Simulation summary

initially pristine α-Al2O3(1-102) after substitution of 2 F for each of 0.8 O atoms per nm², reaction O(surface) + 2 HF(g) → 2 F(surface) + H2O(g), cell area 1.22 nm² by rev-vdW-DF2//r2SCAN+rVV10 (remark: not checked against measurements) => mean reaction energy between zero coverage and this coverage -1.98 eV
initially bare Rh(111), after adsorbing 8.0 O per nm², reaction H2O(g) → O(surface) + H2(g), 0.75 nm² cell by r2SCAN+rVV10 (remark: this method missed its lab check; r2SCAN+rVV10's magnetism here may be an artefact) => mean reaction energy between zero coverage and this coverage 0.48 eV
initially bare InP(110), after adsorbing 10.9 Br per nm², reaction 1/2 Br2(g) → Br(surface), 1.47 nm² cell by rev-vdW-DF2//r2SCAN+rVV10 (remark: r2SCAN+rVV10 missed its lab check on metals; a rebuilt layer, which a real surface needn't reach) => mean reaction energy between zero coverage and this coverage -1.30 eV, incremental reaction energy, averaged from 8.2 per nm² up to this coverage -0.94 eV
Cl-terminated Ge(111) (one Cl per top Ge) with 1.6 O per nm² adsorbed, reaction O(g) → O(surface), cell area 1.25 nm² by HSE06//r2SCAN+rVV10 (remark: r2SCAN+rVV10 missed its lab check on metals; a rebuilt layer, which a real surface needn't reach) => mean reaction energy between zero coverage and this coverage -4.36 eV
W(110) with 21.2 F atoms per nm² coadsorbed with a pre-existing (2×1) half monolayer of O in three-fold hollow sites, reaction 1/2 F2(g) → F(surface), cell area 1.13 nm² by RPBE//r2SCAN+rVV10 (remark: r2SCAN+rVV10 missed its lab check; a rebuilt layer, which a real surface needn't reach) => mean reaction energy between zero coverage and this coverage -3.00 eV, incremental reaction energy, averaged from 14.1 per nm² up to this coverage -2.68 eV
4H-SiC(0001), with one H on each top Si atom, after adsorbing 6.1 HCl per nm², reaction HCl(g) → HCl(surface, split or whole), 0.98 nm² cell by rev-vdW-DF2//r2SCAN+rVV10 (remark: r2SCAN+rVV10 missed its lab check on metals; a rebuilt layer, which a real surface needn't reach; on the hexagonally stacked one of this polytype's two terraces) => mean reaction energy between zero coverage and this coverage -0.58 eV, incremental reaction energy, averaged from 4.1 per nm² up to this coverage -0.55 eV
GaAs (110) surface, bare before adsorption, with 0.7 × 10¹⁴ O atoms/cm² adsorbed, reaction O(g) → O(surface), cell area 1.35 nm² by rev-vdW-DF2//r2SCAN+rVV10 (remark: r2SCAN+rVV10 missed its lab check on metals; a rebuilt layer, which a real surface needn't reach) => mean reaction energy between zero coverage and this coverage -5.08 eV
initially bare Au(100), after adsorbing 8.9 S per nm², reaction H2S(g) → S(surface) + H2(g), 1.34 nm² cell by r2SCAN+rVV10 (remark: this method missed its lab check; a rebuilt layer, which a real surface needn't reach) => mean reaction energy between zero coverage and this coverage -0.24 eV
Cl-covered Si(111) at 3.9 Cl atoms/nm², starting from the clean (2×2) reconstruction with adatoms and rest atoms, reaction HCl(g) → Cl(surface) + 1/2 H2(g), cell area 1.53 nm² by RPBE//r2SCAN+rVV10 (remark: r2SCAN+rVV10 missed its lab check on metals) => mean reaction energy between zero coverage and this coverage -1.47 eV
clean Ag(111) surface after uptake of 6.9 Br atoms/nm², reaction HBr(g) → Br(surface) + 1/2 H2(g), cell area 0.86 nm² by rev-vdW-DF2//r2SCAN+rVV10 (remark: r2SCAN+rVV10 missed its lab check; a rebuilt layer, which a real surface needn't reach) => mean reaction energy between zero coverage and this coverage -0.93 eV
initially bare Mo(211), after adsorbing 2.1 N per nm², reaction N(g) → N(surface), 0.97 nm² cell by rev-vdW-DF2//r2SCAN+rVV10 (remark: r2SCAN+rVV10 missed its lab check; its electronic state is in doubt; r2SCAN+rVV10's magnetism here may be an artefact) => mean reaction energy between zero coverage and this coverage -6.73 eV
restructured α-cristobalite-phase SiO2(101) with NH2 present, following replacement of 0.6 NH2 per square nanometre by F, reaction NH2(surface) + 1/2 F2(g) → F(surface) + 1/2 N2(g) + H2(g), cell area 1.63 nm² by rev-vdW-DF2//r2SCAN+rVV10 (remark: not checked against measurements; the surface is metastable, as it has a lower form) => mean reaction energy between zero coverage and this coverage -2.60 eV
AlN(10-10), with one OH on each top Al and one H on each top N, after replacing 2.2 OH per nm² by Br, reaction OH(surface) + HBr(g) → Br(surface) + H2O(g), 0.93 nm² cell by rev-vdW-DF2//r2SCAN+rVV10 (remark: not checked against measurements; the starting surface has a lower form) => mean reaction energy between zero coverage and this coverage -0.11 eV, incremental reaction energy, averaged from 1.1 per nm² up to this coverage -0.07 eV
initially bare rutile TiO2(110), after replacing 3.5 O per nm² by S, reaction O(surface) + 1/2 S2(g) → S(surface) + 1/2 O2(g), cell area 1.15 nm² by r2SCAN+rVV10 (remark: not checked against measurements; sensitive to the slab's thickness) => mean reaction energy between zero coverage and this coverage 2.27 eV
initially bare Ru(10-10), after adsorbing 17.4 Br per nm², reaction HBr(g) → Br(surface) + 1/2 H2(g), 0.92 nm² cell by RPBE//r2SCAN+rVV10 (remark: r2SCAN+rVV10 missed its lab check; a lower structure may exist; a rebuilt layer, which a real surface needn't reach; its electronic state is in doubt; r2SCAN+rVV10's magnetism here may be an artefact) => mean reaction energy between zero coverage and this coverage -0.21 eV
initially bare hexagonal La2O3(0001), after adsorbing 7.5 HBr per nm², reaction HBr(g) → HBr(surface, split or whole), 1.20 nm² cell by HSE06//r2SCAN+rVV10 (remark: not checked against measurements; a rebuilt layer, which a real surface needn't reach) => mean reaction energy between zero coverage and this coverage -2.09 eV, incremental reaction energy, averaged from 5.8 per nm² up to this coverage -2.45 eV
initially bare tetragonal SrTiO3(001), TiO2-ended, after replacing 9.9 O per nm² by S, reaction O(surface) + H2S(g) → S(surface) + H2O(g), 1.21 nm² cell by RPBE//r2SCAN+rVV10 (remark: not checked against measurements; a rebuilt layer, which a real surface needn't reach) => mean reaction energy between zero coverage and this coverage 0.03 eV, incremental reaction energy, averaged from 7.4 per nm² up to this coverage -0.08 eV
clean Nb(110) surface after uptake of 3.3 I atoms/nm², reaction HI(g) → I(surface) + 1/2 H2(g), cell area 0.92 nm² by RPBE//r2SCAN+rVV10 (remark: r2SCAN+rVV10 missed its lab check) => mean reaction energy between zero coverage and this coverage -2.38 eV
initially bare bixbyite Y2O3(111), after replacing 6.2 O per nm² by 2 Br each, reaction O(surface) + Br2(g) → 2 Br(surface) + 1/2 O2(g), 1.94 nm² cell by HSE06//r2SCAN+rVV10 (remark: not checked against measurements; a rebuilt layer, which a real surface needn't reach) => mean reaction energy between zero coverage and this coverage -0.25 eV
initially bare In0.5Ga0.5As(110), after adsorbing 4.1 Cl per nm², reaction HCl(g) → Cl(surface) + 1/2 H2(g), 1.46 nm² cell by RPBE//r2SCAN+rVV10 (remark: r2SCAN+rVV10 missed its lab check on metals; a rebuilt layer, which a real surface needn't reach; the alloy is an ordered stand-in) => mean reaction energy between zero coverage and this coverage -0.55 eV
GaN(10-10) with 4.1 × 10¹⁴ NH2 cm⁻² replaced by Cl, starting from one NH2 per top Ga and one H per top N, reaction NH2(surface) + HCl(g) → Cl(surface) + NH3(g), cell area 0.99 nm² by HSE06//r2SCAN+rVV10 (remark: not checked against measurements) => mean reaction energy between zero coverage and this coverage -1.04 eV, incremental reaction energy, averaged from 2.0 per nm² up to this coverage -0.93 eV
initially bare rutile SnO2(110), after replacing 2.3 O per nm² by S, reaction O(surface) + 1/2 S2(g) → S(surface) + 1/2 O2(g), cell area 1.29 nm² by HSE06//r2SCAN+rVV10 (remark: not checked against measurements; sensitive to the slab's thickness) => mean reaction energy between zero coverage and this coverage 0.99 eV
initially bare Si0.5Ge0.5(100), with buckled dimers (p(2×2)), after adsorbing 3.3 O per nm², reaction 1/2 O2(g) → O(surface), 1.23 nm² cell by HSE06//r2SCAN+rVV10 (remark: r2SCAN+rVV10 missed its lab check on metals; a rebuilt layer, which a real surface needn't reach; one random arrangement of the alloy) => mean reaction energy between zero coverage and this coverage -3.81 eV, incremental reaction energy, averaged from 1.6 per nm² up to this coverage -3.92 eV